First-principles data

Q: What does HSE06 + Boltzmann transport with a constant mean free path give for CoGa3 in P4_2/mnm, #136 (r2SCAN structure) (remark: not checked against measurements)?
A: The relative resistivity change in a transverse magnetic field (orbital effect, averaged over three axes, B times mean free path of 100 T nm) is 2.4 %, the relative resistivity change in a transverse magnetic field (orbital effect, averaged over three axes, B times mean free path of 1000 T nm) is 76 %, the longitudinal orbital MR ratio [ρ(B) − ρ(0)]/ρ(0) at Bℓ = 100 T nm, three-axis mean is 1.8 % and the longitudinal orbital MR ratio [ρ(B) − ρ(0)]/ρ(0) at Bℓ = 1000 T nm, three-axis mean is 41 %.